Calculated properties

Calculations on an O atom (bonded to 2 Ga and 1 Zn; 3.04 Å from the defect) at an O vacancy holding one H (charge +1; as H on metal; the missing O was bonded to 1 Ga and 3 Zn; nearest metals Ga at 1.8 Å, Zn at 1.9 Å, Zn at 2.9 Å, Zn at 3.1 Å and Ga at 3.3 Å) in amorphous InGaZnO₄ cooled from the melt at 3 K/ps with HSE06 on r2SCAN geometries (remark: such values missed their lab check; a learned potential made the glass; includes a lasting rearrangement of the glass) yield a quadrupole coupling C_Q of ¹⁷O of 5.19 MHz.